Simulation summary

HSE12s run on ScPdAu4 intermetallic [C2/m], (0 1 0) surface, 17.3 Å thick film finished: DOS within ~0.2 eV of E_F = 0.348 states/eV per atom
PBEsol run on Au5Cu intermetallic, (100)-cut slab, t ≈ 10 Å, outermost Au atoms replaced with Li finished: work function Φ = 2.9 eV